Simulation summary

crystal  space group  theory  remark  ΔEf [eV atom⁻¹]
Cs2NaNbSe4  I-42m  optB88-vdW  -  -1.1
KBeBr3  Cmc21  PET-OMat-S+D3(BJ) (machine-learned potential)  doubtful: it relaxed to a cell whose proportions differ from the given one's by over 8%  -1.6
ZnIr2Zr  P4/mmm, tetragonal  SevenNet-0 (machine-learned potential)  -  -0.6
Al2SiGeTe6  Cm  rVV10  -  -0.2